First-principles data

Within r2SCAN meta-GGA, ScIrGa [Pnma] is found to have a bulk elastic modulus of 147 GPa.
Within GGA-PBEsol, Ca7CuO16Zn8 [Pmn2_1] is found to have a bulk elastic modulus of 108 GPa.
CaSm2Ga2O7 [Cc] was studied in r2SCAN meta-GGA, where its bulk elastic modulus equals 160 GPa.
Bi7Li6Te14 [P2/m] was studied in r²SCAN+rVV10, where its bulk elastic modulus equals 32 GPa.
Within r²SCAN+rVV10, AlCsGePd2 [P4/nmm] is found to have a bulk elastic modulus of 26 GPa.
RhPdAuIn2 [P2/m] was studied in r²SCAN+rVV10, where its bulk elastic modulus equals 156 GPa.
PtTl2 [P6_3/mmc] was studied in r2SCAN meta-GGA, where its bulk elastic modulus equals 34 GPa.
Fe3MnSi4Th4 [P-42m] was studied in r2SCAN meta-GGA, where its bulk elastic modulus equals 80 GPa.